{"formula": "KCuO2", "sg": "Cmcm", "case": "(010) surface, ending in K over 2 O", "xc": "r²SCAN", "tensile surface stress averaged over directions [N/m]": 0.3}
{"formula": "(100)-oriented orthorhombic RuIrO4 surface", "sg": "#65", "case": "top layer O, then RuIrO2", "xc": "r²SCAN", "tensile surface stress averaged over directions [N/m]": 0.4}
{"formula": "(101)-oriented tetragonal WMo surface", "sg": "#129", "case": "top layer a half-occupied layer of Mo, then WMo", "xc": "r²SCAN", "tensile surface stress averaged over directions [N/m]": 2.0}
{"formula": "(100)-oriented monoclinic Mn(SO4)2 surface", "sg": "#12", "case": "top layer O, then S, O and 2 O", "xc": "r2SCAN+U+rVV10", "tensile surface stress averaged over directions [N/m]": 0.1}
{"formula": "(0001)-oriented trigonal CaZn2N2 surface", "sg": "#164", "case": "top layer Zn, then N", "xc": "r²SCAN", "tensile surface stress averaged over directions [N/m]": 3.0}
{"formula": "(110)-oriented orthorhombic Ca2RhCuIn surface", "sg": "#44", "case": "top layer a half-occupied layer of In, then Ca", "xc": "r²SCAN", "tensile surface stress averaged over directions [N/m]": 1.2}
{"formula": "(100)-oriented tetragonal Sc2RuAg3 surface", "sg": "#123", "case": "top layer a half-occupied layer of Sc2Ag, then RuAg2", "xc": "r²SCAN", "tensile surface stress averaged over directions [N/m]": 2.1}
{"formula": "(101)-oriented tetragonal ErCo2Si2 surface", "sg": "#139", "case": "top layer a half-occupied layer of Er, then Co", "xc": "r²SCAN", "tensile surface stress averaged over directions [N/m]": 0.4}
{"formula": "(100)-oriented cubic Laves phase YRh2 surface", "case": "top layer a half-occupied layer of Rh, then Y", "xc": "r²SCAN", "tensile surface stress averaged over directions [N/m]": 2.2}
{"formula": "(100)-oriented tetragonal CoNiAl2 surface", "sg": "#123", "case": "top layer a half-occupied layer of Al, then CoNi", "xc": "r²SCAN", "tensile surface stress averaged over directions [N/m]": 2.8}
{"formula": "TiW", "sg": "P21/m", "case": "(010) surface, ending in TiW over TiW", "xc": "r²SCAN", "tensile surface stress averaged over directions [N/m]": 2.1}
{"formula": "(10-2)-oriented monoclinic Sn3(PO4)2 surface", "sg": "#14", "case": "top layer O, then O and 2 Sn", "xc": "r²SCAN", "tensile surface stress averaged over directions [N/m]": 0.0}
{"formula": "(100)-oriented cubic BaAuGa surface", "sg": "#198", "case": "top layer Ga, then Ba", "xc": "r²SCAN", "tensile surface stress averaged over directions [N/m]": 0.4}
{"formula": "(001)-oriented orthorhombic PrSn2 surface", "sg": "#65", "case": "top layer a half-occupied layer of Sn, then Pr2Sn", "xc": "r²SCAN", "tensile surface stress averaged over directions [N/m]": 0.2}
{"formula": "(011)-oriented orthorhombic LiSCN surface", "sg": "#62", "case": "top layer S, then Li", "xc": "r²SCAN", "tensile surface stress averaged over directions [N/m]": 0.2}
{"formula": "(110)-oriented tetragonal Nb3Ga2 surface", "sg": "#127", "case": "top layer a half-occupied layer of Nb2Ga2, then Ga", "xc": "r²SCAN", "tensile surface stress averaged over directions [N/m]": 2.3}
{"formula": "(101)-oriented tetragonal TiAu4 surface", "sg": "#87", "case": "top layer a half-occupied layer of Ti, then Au", "xc": "r²SCAN", "tensile surface stress averaged over directions [N/m]": 1.4}
{"formula": "(001)-oriented tetragonal CaAu2Ge2 surface", "sg": "#139", "case": "top layer a half-occupied layer of Au, then Ge", "xc": "r²SCAN", "tensile surface stress averaged over directions [N/m]": 1.0}
{"formula": "InSb-IV", "sg": "Cmcm", "case": "(001) surface, ending in Sb over In", "xc": "r2SCAN+rVV10", "tensile surface stress averaged over directions [N/m]": 2.6}
{"formula": "La2BiO2", "sg": "I4/mmm", "case": "(001) surface, ending in half a plane of Bi over La", "xc": "r²SCAN", "tensile surface stress averaged over directions [N/m]": -0.6}
{"formula": "(021)-oriented orthorhombic Ba3Ag surface", "sg": "#63", "case": "top layer Ba, then Ag", "xc": "r²SCAN", "tensile surface stress averaged over directions [N/m]": 0.2}
{"formula": "(100)-oriented monoclinic Ba5Bi2P surface", "sg": "#15", "case": "top layer a half-occupied layer of Ba, then Ba and Bi", "xc": "r2SCAN+rVV10", "tensile surface stress averaged over directions [N/m]": 0.7}
{"formula": "TaW3", "sg": "Immm", "case": "(101) surface, ending in half a plane of W over W and Ta", "xc": "r²SCAN", "tensile surface stress averaged over directions [N/m]": 3.6}
{"formula": "(10-1)-oriented monoclinic Y6PtS5 surface", "sg": "#12", "case": "top layer Y6PtS5, then Y6PtS5", "xc": "r²SCAN", "tensile surface stress averaged over directions [N/m]": 1.7}
{"formula": "(100)-oriented C15 ZrW2 surface", "case": "top layer a half-occupied layer of W, then Zr", "xc": "r²SCAN", "tensile surface stress averaged over directions [N/m]": 3.0}
{"formula": "(100)-oriented cubic CdPo surface", "sg": "#216", "case": "top layer a half-occupied layer of Cd, then Po", "xc": "r2SCAN+rVV10", "tensile surface stress averaged over directions [N/m]": 0.3}
{"formula": "MnP-type FeAs", "sg": "Pnma", "case": "(100) surface, ending in half a plane of Fe over As", "xc": "r²SCAN", "tensile surface stress averaged over directions [N/m]": 1.1}
{"formula": "(110)-oriented orthorhombic Co3Al2B2 surface", "sg": "#65", "case": "top layer a half-occupied layer of Co, then Co and B", "xc": "r²SCAN", "tensile surface stress averaged over directions [N/m]": 0.9}
{"formula": "moissanite-6H (SiC)", "case": "(10-10) face, top layer a half-occupied layer of SiC, then SiC", "xc": "r²SCAN", "tensile surface stress averaged over directions [N/m]": -0.6}
{"formula": "Ti3Sn", "sg": "Cmcm", "case": "(010) surface, ending in Ti over Sn", "xc": "r²SCAN", "tensile surface stress averaged over directions [N/m]": 1.0}
{"formula": "(210)-oriented orthorhombic NbRhP surface", "sg": "#62", "case": "top layer P, then Nb", "xc": "r²SCAN", "tensile surface stress averaged over directions [N/m]": 2.4}
{"formula": "Y2Ir3Si5", "sg": "Ibam", "case": "(021) surface, ending in Y2Ir3Si5 over Y2Ir3Si5", "xc": "r²SCAN", "tensile surface stress averaged over directions [N/m]": 2.6}